DFT results

GGA-PBEsol predicts that PbZnCu2Se3Te (space group Cm, monoclinic) has a DOS near EF (about ±0.2 eV) of 0.323 states/eV per atom.